Within r2SCAN meta-GGA, an O atom (bonded to 2 In, 1 Ga and 1 Zn; 3.90 Å from the defect) at an O vacancy holding one H (charge -1; as H on metal; the missing O was bonded to 2 In, 1 Ga and 1 Zn; nearest metals In at 1.3 Å, In at 2.1 Å, Ga at 2.3 Å, Zn at 2.7 Å and Ga at 3.4 Å) in a-InGaZnO4 (cooling rate 3 K/ps) (remark: not checked against measurements; a learned potential made the glass; metals trap two of the electrons, and in HSE06 such forms are almost never as stable as charge +1; without the cell's charged background, about 0.2 eV higher per unit of positive charge; with the core hole its sign may differ) is found to have a ΔEB(O 1s, initial state) with respect to the pristine-film O average of -0.06 eV and an initial-state O 1s core-level shift (CLS) from the same atom's binding energy in the pristine structure of 0.51 eV. An O atom (bonded to 1 In, 1 Ga and 2 Zn; 2.85 Å from the defect) at an O vacancy holding one H (charge +1; as H on metal; the missing O was bonded to 1 Ga and 2 Zn; nearest metals Ga at 1.7 Å, Zn at 1.9 Å, Zn at 2.9 Å, Ga at 3.4 Å and Zn at 3.4 Å) in amorphous phase of In-Ga-Zn-O with 1:1:4 cation stoichiometry was studied in r2SCAN meta-GGA (remark: not checked against measurements; a learned potential made the glass; without the cell's charged background, about 0.2 eV higher per unit of positive charge; with the core hole its sign may differ), where its ΔEB(O 1s, initial state) with respect to the pristine-film O average equals 0.53 eV and its initial-state O 1s core-level shift (CLS) from the same atom's binding energy in the pristine structure equals 0.04 eV. An O atom (bonded to 2 In and 1 Ga; 2.73 Å from the defect) at an O vacancy holding one H (charge -1; as H on metal; the missing O was bonded to 3 Ga; nearest metals Ga at 1.8 Å, Ga at 1.9 Å, Ga at 2.2 Å, Ga at 3.3 Å and Ga at 3.9 Å) in amorphous In-Ga oxide (In:Ga = 1:5) was studied in r2SCAN meta-GGA (remark: not checked against measurements; a learned potential made the glass; metals trap two of the electrons, and in HSE06 such forms are almost never as stable as charge +1; without the cell's charged background, about 0.2 eV higher per unit of positive charge; with the core hole its sign may differ), where its ΔEB(O 1s, initial state) with respect to the pristine-film O average equals 0.14 eV and its initial-state O 1s core-level shift (CLS) from the same atom's binding energy in the pristine structure equals 0.27 eV. An O atom (bonded to 1 In and 3 Zn; 2.99 Å from the defect) at an O vacancy holding one H (charge -1; as H on metal; the missing O was bonded to 1 In, 1 Ga and 1 Zn; nearest metals Zn at 1.9 Å, In at 2.2 Å, Ga at 2.4 Å, Ga at 3.0 Å and Ga at 3.4 Å) in amorphous In-Ga-Zn oxide (In:Ga:Zn = 2:1:1) was studied in r2SCAN meta-GGA (remark: not checked against measurements; a learned potential made the glass; metals trap two of the electrons, and in HSE06 such forms are almost never as stable as charge +1; includes a lasting rearrangement of the glass; without the cell's charged background, about 0.2 eV higher per unit of positive charge; with the core hole its sign may differ), where its ΔEB(O 1s, initial state) with respect to the pristine-film O average equals -0.24 eV and its initial-state O 1s core-level shift (CLS) from the same atom's binding energy in the pristine structure equals -0.27 eV. Within r2SCAN meta-GGA, an O atom (bonded to 2 Ga and 1 Zn; to 1 Ga and 2 Zn without the defect; 1.85 Å from the defect) at an O vacancy (charge 0; the missing O was bonded to 2 Ga and 1 Zn; nearest metals Ga at 1.4 Å, Zn at 1.8 Å, Ga at 2.1 Å, Ga at 3.3 Å and Zn at 3.3 Å) in Ga-Zn-O in the amorphous phase (Ga:Zn at. ratio 1:1) (remark: not checked against measurements; a learned potential made the glass; with the core hole its sign may differ) is found to have a ΔEB(O 1s, initial state) with respect to the pristine-film O average of -0.26 eV and an initial-state O 1s core-level shift (CLS) from the same atom's binding energy in the pristine structure of 0.52 eV. Within r2SCAN meta-GGA, an O atom (bonded to 1 In and 3 Zn; 3.40 Å from the defect) at interstitial H (charge -1; as H on metal; nearest metals Zn at 1.6 Å, Zn at 1.8 Å, Zn at 1.8 Å, Zn at 2.5 Å and Zn at 3.3 Å) in In-Zn-O in the amorphous phase (In:Zn at. ratio 1:3) (remark: not checked against measurements; a learned potential made the glass; usually not the lowest form at this charge; without the cell's charged background, about 0.2 eV higher per unit of positive charge; with the core hole its sign may differ) is found to have a ΔEB(O 1s, initial state) with respect to the pristine-film O average of 0.33 eV and an initial-state O 1s core-level shift (CLS) from the same atom's binding energy in the pristine structure of 0.14 eV. An O atom (bonded to 3 In and 1 Zn; 3.02 Å from the defect) at an O vacancy holding one H (charge +1; as H on metal; the missing O was bonded to 3 In and 1 Ga; nearest metals In at 2.2 Å, In at 2.3 Å, Zn at 2.8 Å, In at 2.8 Å and Ga at 3.3 Å) in amorphous phase of In-Ga-Zn-O with 4:1:1 cation stoichiometry was studied in r2SCAN meta-GGA (remark: not checked against measurements; a learned potential made the glass; without the cell's charged background, about 0.2 eV higher per unit of positive charge; with the core hole its sign may differ), where its ΔEB(O 1s, initial state) with respect to the pristine-film O average equals 0.08 eV and its initial-state O 1s core-level shift (CLS) from the same atom's binding energy in the pristine structure equals 0.12 eV. Within r2SCAN meta-GGA, an O atom (bonded to 1 In, 1 Ga and 2 Zn; 3.08 Å from the defect) at an O vacancy (charge +2; the missing O was bonded to 3 In and 1 Ga; nearest metals Ga at 2.1 Å, In at 2.5 Å, In at 2.5 Å, In at 2.7 Å and In at 3.3 Å) in amorphous phase of In-Ga-Zn-O with 3:1:1 cation stoichiometry (remark: not checked against measurements; a learned potential made the glass; without the cell's charged background, about 0.2 eV higher per unit of positive charge; with the core hole its sign may differ) is found to have a ΔEB(O 1s, initial state) with respect to the pristine-film O average of 0.18 eV and an initial-state O 1s core-level shift (CLS) from the same atom's binding energy in the pristine structure of 0.19 eV.